{"formula": "SrAuPb2Ge", "sg": "I4mm", "xc": "DFT-PBEsol", "ΔHf [eV per atom]": -0.34}
{"formula": "Fe2Co5Ni", "sg": "I4/mmm", "xc": "DFT (LDA)", "ΔHf [eV per atom]": 0.01}
{"formula": "Sr3Y2Cu2O5Se2", "sg": "I4/mmm", "xc": "DFT-r2SCAN", "ΔHf [eV per atom]": -2.56}
{"formula": "Au3Cu4In2", "sg": "C2/m", "xc": "DFT-r2SCAN", "ΔHf [eV per atom]": -0.07}
{"formula": "RbGeBi", "sg": "P63mc", "xc": "DFT-r2SCAN", "ΔHf [eV per atom]": -0.23}
{"formula": "Y2Sc2InN5", "sg": "C2", "xc": "AM05", "ΔHf [eV per atom]": -1.38}
{"formula": "LaRu12", "sg": "I4/mmm", "xc": "DFT-HSE06", "remark": "doubtful: it includes the strain energy of another functional's geometry", "ΔHf [eV per atom]": 0.23}
{"formula": "Na2FeRuSe6", "sg": "R-3", "xc": "DFT-r2SCAN", "remark": "doubtful: it includes the strain energy of another functional's geometry", "ΔHf [eV per atom]": -0.31}